Calculated properties

r²SCAN gives an O vacancy with added 2 F near the interface of La-doped HfO2/SiO2 on Si(001) (0.2 Å into the amorphous HfO2 from interface 2, the first interface of SiO2 with HfO2) (remark: one site in one model; includes a wider rearrangement of the stack; a lower structure may be missing; not checked against measurements) a binding energy (positive if bound) relative to 2 free F atoms (Fermi level at the VBM of Si) of 9.75 eV, a binding energy (positive if bound) relative to 2 free F atoms (Fermi level at mid-gap of Si) of 10.51 eV and a binding energy (positive if bound) relative to 2 free F atoms (Fermi level at the CBM of Si) of 11.27 eV.